Q: What does r2SCAN give for cubic Be4B6O12S in I-43m, cubic?
A: The energy separation between the two highest valence bands is 0.00 eV.

Task: estimate the r2SCAN+rVV10 result for Tl2Hg2PdCl8 in C2/m.
Answer: energy separation between the two highest valence bands 0.04 eV

Q: What does r2SCAN+rVV10 give for monoclinic KNdGeS4 in P2_1, monoclinic?
A: The energy separation between the two highest valence bands is 0.12 eV.

Task: estimate the r2SCAN+rVV10 result for triclinic CsRbSnTe3 in P-1, triclinic.
Answer: energy separation between the two highest valence bands 0.03 eV

Q: What does r2SCAN give for FrLi5(BO3)2 in C2/c?
A: The energy separation between the two highest valence bands is 0.00 eV.

Q: What does r2SCAN give for cubic Rb2PdF6 in Fm-3m, cubic?
A: The energy separation between the two highest valence bands is 0.00 eV.

Q: What does r2SCAN+rVV10 give for triclinic C8H14ClGaN6S2 in P-1, triclinic?
A: The energy separation between the two highest valence bands is 0.00 eV.

Task: estimate the r2SCAN result for monoclinic BiMgF5 in P2_1/c, monoclinic.
Answer: energy separation between the two highest valence bands 0.00 eV

Q: What does r2SCAN+rVV10 give for monoclinic K3NdSm2Te6 in C2/m, monoclinic?
A: The energy separation between the two highest valence bands is 0.00 eV.

Q: What does r2SCAN give for orthorhombic CaBiTaO5 in Pbca, orthorhombic?
A: The energy separation between the two highest valence bands is 0.00 eV.

Q: What does r2SCAN give for Cu2In2TeS3 in C2?
A: The energy separation between the two highest valence bands is 0.00 eV.

Task: estimate the r2SCAN result for K2NiF4-type barium orthoplumbate.
Answer: energy separation between the two highest valence bands 0.00 eV

Task: estimate the r2SCAN result for monoclinic NaClF6 in C2/m, monoclinic.
Answer: energy separation between the two highest valence bands 1.38 eV

Q: What does r2SCAN+rVV10 give for CsSnSeS2 in P-1?
A: The energy separation between the two highest valence bands is 0.40 eV.

Task: estimate the r2SCAN+rVV10 result for rhombohedral CeOI2 in R3m, rhombohedral.
Answer: energy separation between the two highest valence bands 0.00 eV

Q: What does r2SCAN+rVV10 give for tetragonal K5NaO2Se in P4/mmm, tetragonal?
A: The energy separation between the two highest valence bands is 0.00 eV.

Q: What does r2SCAN+rVV10 give for tetragonal Ba2Ca2BiAsO in I4mm, tetragonal?
A: The energy separation between the two highest valence bands is 0.00 eV.

Task: estimate the r2SCAN+rVV10 result for rhombohedral Na2MgSnBr6 in R3, rhombohedral.
Answer: energy separation between the two highest valence bands 0.92 eV

Q: What does r2SCAN+rVV10 give for trigonal Cs3CaCd2Br9 in P-3m1, trigonal?
A: The energy separation between the two highest valence bands is 0.00 eV.

Task: estimate the r2SCAN+rVV10 result for triclinic ZnCl6 in P-1, triclinic.
Answer: energy separation between the two highest valence bands 0.10 eV

Q: What does r2SCAN give for Bi2Ti2O7 in C2/m?
A: The energy separation between the two highest valence bands is 0.69 eV.

Q: What does r2SCAN+rVV10 give for monoclinic Cs3Ce2AgSe6 in C2/m, monoclinic?
A: The energy separation between the two highest valence bands is 0.06 eV.

Q: What does r2SCAN+rVV10 give for monoclinic C9H16N3O2P in P2_1, monoclinic?
A: The energy separation between the two highest valence bands is 0.00 eV.

Q: What does r2SCAN give for Sr2MgWO6 in C2/m?
A: The energy separation between the two highest valence bands is 0.03 eV.

Task: estimate the r2SCAN+rVV10 result for orthorhombic K2RuONI5 in Pnma, orthorhombic.
Answer: energy separation between the two highest valence bands 0.00 eV

Task: estimate the r2SCAN+rVV10 result for monoclinic C13H8ClNO4 in Cc, monoclinic.
Answer: energy separation between the two highest valence bands 0.00 eV

Task: estimate the r2SCAN+rVV10 result for monoclinic Na4BiH in C2/m, monoclinic.
Answer: energy separation between the two highest valence bands 0.13 eV

Q: What does r2SCAN+rVV10 give for monoclinic dilithium tartrate in P2_1/c, monoclinic?
A: The energy separation between the two highest valence bands is 0.00 eV.

Q: What does r2SCAN give for trigonal TlGa2F9 in P321, trigonal?
A: The energy separation between the two highest valence bands is 0.00 eV.

Task: estimate the r2SCAN+rVV10 result for As2Se2S in C2/m.
Answer: energy separation between the two highest valence bands 0.25 eV

Task: estimate the r2SCAN+rVV10 result for NaInI4 in P21/c.
Answer: energy separation between the two highest valence bands 0.00 eV

Task: estimate the r2SCAN result for tetragonal KNa2O(OH) in I4mm, tetragonal.
Answer: energy separation between the two highest valence bands 0.00 eV